Q: What does HSE06 give for Ga on Si's site next to N on O's site in α-quartz SiO2 [P3221] (charge 0, spin 1, about C1 symmetry, nucleus: Ga with 3 O at 1.76 to 1.77 Å and 1 N at 2.00 Å, part of the defect, 2.0 Å from the atom with the most spin)?
A: The quadrupole coupling eQVzz/h of ⁶⁹Ga is 52.4 MHz, the field-gradient asymmetry η is 0.16, the net spin on the atom (in its Voronoi cell) is -0.001 electrons, the net s spin on the atom (in its PAW sphere) is -0.006 electrons, the net p spin on the atom (in its PAW sphere) is -0.011 electrons and the net d spin on the atom (in its PAW sphere) is 0.008 electrons.

Q: What does DD-PBE0 on HSE06 geometries give for the Na_Ga defect in wurtzite GaN [P6₃mc, #186] (charge 0, spin 1, about Cs symmetry, nucleus: Ga with 4 N at 1.93 to 1.94 Å, 1.94 Å from the atom with the most spin, mean of 2 alike, the higher in isotropic coupling's size of 2 such)?
A: The quadrupole coupling eQVzz/h of ⁶⁹Ga is 13.7 MHz and the net spin on the atom (in its Voronoi cell) is -0.006 electrons.

Q: What does PBEsol on HSE06 geometries give for the Nᵢ defect in β-Ga₂O₃ [C2/m, #12] (charge 0, spin 1/2, about C1 symmetry, nucleus: Ga with 3 O at 1.82 to 1.84 Å and 1 N at 1.89 Å, 1.89 Å from the atom with the most spin)?
A: The quadrupole coupling eQVzz/h of ⁶⁹Ga is -20.8 MHz and the net spin on the atom (in its Voronoi cell) is 0.009 electrons.

Q: What does HSE06 give for the V_In defect in InGaZnO₄ [P2/m, #10] (Ga and Zn ordered in rows, charge 0, spin 1/2, on the In site with 6 O at a mean 2.19 Å, about C1 symmetry, nucleus: Ga with 4 O at 1.80 to 1.97 Å, 2.31 Å from the atom with the most spin) (remark: the state is in doubt)?
A: The quadrupole coupling eQVzz/h of ⁶⁹Ga is 34.5 MHz, the field-gradient asymmetry η is 0.26, the net spin on the atom (in its Voronoi cell) is -0.002 electrons, the net s spin on the atom (in its PAW sphere) is -0.001 electrons and the net p spin on the atom (in its PAW sphere) is -0.001 electrons.